Computed values

wurtzite gallium nitride (space group P63mc), N interstitial (N_{i}), charge +2, C1 but nearly Cs symmetry, local vibrational mode: the 3rd highest of 3, an asymmetric Ga-N-Ga stretch, in a phonon gap; DFT-r2SCAN (remark: its lab check passed, but had no case like this); isotope shift of the harmonic wavenumber (¹⁵N in place of ¹⁴N at the defect's N): -8.8 cm-1
alpha-alumina (space group R-3c), defect pair of Al-site C and Al-site Ca (CAl–CaAl), charge 0, C1 symmetry, local vibrational mode: the highest of 3, mainly a stretch of O-C; DFT-r2SCAN (remark: its lab check passed, but had no case like this); isotope shift of the harmonic wavenumber (¹³C in place of ¹²C at the defect's C): -43.8 cm-1; isotope shift of the harmonic wavenumber (¹⁸O in place of ¹⁶O at an O 1.25 Å from the defect's C): -21.5 cm-1
diamond cubic silicon, defect pair of Ge on a lattice site and a H interstitial defect (Ge_{Si}–H_{i}), charge -1, C3v symmetry, local vibrational mode: the 2nd highest of 2, a bend or wag of H across its bond to Si, 2-fold degenerate; DFT-r2SCAN; isotope shift of the harmonic wavenumber (D in place of the defect's H): -215.1 cm-1; harmonic H/D wavenumber ratio (D in place of the defect's H): 1.385
4H-silicon carbide, defect pair of C on the Si site and Si on the C site (CSi–SiC), 4H polytype, charge 0, Cs symmetry, local vibrational mode: the 2nd highest of 4, mostly of atoms other than the defect's C and Si, in a phonon gap; DFT-r2SCAN (remark: its lab check passed, but had no case like this); isotope shift of the harmonic wavenumber (¹³C in place of ¹²C at the defect's C): -0.6 cm-1